Simulation summary

reaction of the H2F3⁻ anion with SiH2(GeH3)–GeH3 (model compound for SiGe) that cleaves the Si–Ge linkage in water, 3 added explicit waters, c(etchant) = 1 mol/L, along the associative path
functional: ωB97M-V/C-PCM//B3LYP-D4
remark: this method missed its lab check; no saddle was found, so a constrained structure stands in for it
Gibbs energy of the Si–Ge cleavage transition state (TS2) at 25 °C measured from the reactants at infinite separation: 90.8 kJ mol⁻¹

O vacancy in an Mo(110)-electrode stack of (010) m-HfO2 holding 5.6 more O per nm², in monoclinic HfO2, 9.8 Å from the outermost electrode layer at interface 1, site with 3 Hf nearest neighbours, areal density 9.4×10¹³ cm⁻²
functional: r2SCAN
remark: one site in one model; another charge is nearly as low
charge state at the electrode Fermi level: 0.00 e
number of electrons transferred from the defect to the electrode (Bader): 0.01
shortest Hf-Hf distance across the vacancy: 3.28 angstrom

polar orthorhombic Hf0.5Zr0.5O2 (space group 29) with cation-site Ga at 6.25% and compensating O vacancies on 1.56% of the O sublattice, epitaxially strained to the (001) plane of the polar phase at +3% biaxial strain, in its own lowest-energy orientation, single Hf15Zr15Ga2O63 SQS
functional: r2SCAN+rVV10
remark: not checked against measurements
shortest axis of the pseudocubic unit cell: 4.942 angstrom
intermediate-length cell edge in the pseudocubic setting: 5.178 angstrom
longest edge of the pseudocubic cell: 5.401 angstrom

interstitial O in amorphous In-Zn-O with an In/Zn atomic ratio of 1/1, site whose relaxed geometry at charge 0 is a peroxide anion, cation neighbors In at 2.16 and 2.16 Å for one O, Zn at 2.01 Å and In at 2.23 Å for its partner
functional: HSE06
remark: a learned potential made the glass; not checked against measurements, and a related check on crystals missed; one site in one model
(0/2-) level relative to the valence band maximum: 1.60 eV

a free-standing (112) film of 6 cation layers cut from anatase (I41/amd) TiO2, with 1 NH3 taken up on each face per 29 Å² cell
functional: r2SCAN+rVV10
remark: not checked against measurements
mean bond length in cation plane 1 from each surface, averaged over both sides: 1.900 angstrom
mean bond length in cation plane 2 from each surface, averaged over both sides: 1.939 angstrom
mean bond length in cation plane 3 from each surface, averaged over both sides: 1.944 angstrom

the gas-phase reaction Si(NMe2)3(NEt2) → Si(NMe2)2(NEt2) + NMe2
functional: a collision-limit estimate on PBE0-D3(BJ)
remark: not checked against measurements
maximum possible log10 k∞ at 200 °C, k∞ in s⁻¹: -21.8
maximum possible log10 k∞ at 300 °C, k∞ in s⁻¹: -14.4
maximum possible log10 k∞ at 400 °C, k∞ in s⁻¹: -9.2

antiparallel bilayer of CdI2-type PbCl2 on InSe with its upper layer shifted 7/12 of the cell's long diagonal from AbbA AcB stacking, sites lettered from the bottom, anions in capitals, strained to a common lattice, AbbA BaC is at 1/3
functional: r2SCAN+rVV10
remark: not checked against measurements
total energy relative to the AbbA BaC-stacked bilayer: 14.72 meV per unit cell
vertical distance between the nearest atomic planes of adjacent layers: 3.088 angstrom
potential step ΔV (upper minus lower vacuum): 66.6 mV

clean Rh(111) surface, Ru atom (bonded to 4 O, and to Rh of the surface) of intact adsorbed RuO4, adsorption density 1.01 nm⁻²
functional: PBEsol ΔSCF on r2SCAN+rVV10 geometries
remark: its lab check passed, but had no case like this; partly dissociated, with a bond stretched by over 18%; its calibration, in a metal, may not carry over; at best metastable, as a reacted form is lower; less sure for a transition metal in a compound
Ru 3d5/2 BE (vs. E_F, one-point calibration to experiment): 281.55 eV

reaction CH2C(C)CHO* + O* → CH2C(C)CO* + OH* on the Ru(10-15) surface
functional: r2SCAN+rVV10//rev-vdW-DF2
remark: not checked against measurements
Δ_rE for separately adsorbed species: 0.16 eV

amorphous Si3N4 with 4.3 NH2 and 4.3 NH per 100 Å² of surface, reaction N-H* + SiH(NMe2)3 → N-SiH(NMe2)2* + HNMe2 (SiH(NMe2)3 = tris(dimethylamino)silane), 10 Pa gas pressure, 1.16 nm² cell
functional: transition-state theory on ωB97M-V//r2SCAN+rVV10
remark: r2SCAN+rVV10 missed its lab check on sticking probabilities; its edge-sharing tetrahedra may be unusually reactive; one patch of a glass that a learned potential made; the slab has a lower form
log10 of the reverse rate constant in s⁻¹ at 250 °C: -2.3
log10 of the probability of reaction per gas-surface collision at 250 °C: -11.7

Si(001)-(2×1):H surface with SB steps of the rebonded type, bare only at the reaction site, reaction BH2* + H* → BH* + H2(g) (elimination from an adsorbed fragment; the group's H leaves with the other site's H) at two neighbouring rebonded atoms at a step's foot (Si-BH2 and Si-H), surface supercell of 4.73 nm²
functional: r2SCAN+rVV10
remark: not checked against measurements; a state with two lone dangling bonds may have a lower, spin-polarized form; other bonds change too; the initial surface has a lower form; the path's product lies well above the lowest; the surface rearranged as it relaxed
net reaction energy to the desorbed, separated products: 1.55 eV

amorphous In-Ga-Zn oxide (In:Ga:Zn = 2:2:1), In atom (bonded to 5 O and 1 H; to 6 O without the defect; 2.00 Å from the defect) at interstitial H (charge -1; as H on metal; nearest metals In at 1.9 Å, In at 2.0 Å, Ga at 2.6 Å, Ga at 3.1 Å and In at 3.1 Å)
functional: r2SCAN
remark: not checked against measurements; a learned potential made the glass; usually not the lowest form at this charge; without the cell's charged background, about 0.2 eV higher per unit of positive charge; with the core hole its sign may differ
In 1s binding energy shift without final-state effects, relative to the In average in the defect-free film: 0.31 eV
initial-state In 1s core-level binding energy shift relative to the same atom in the defect-free structure: 0.32 eV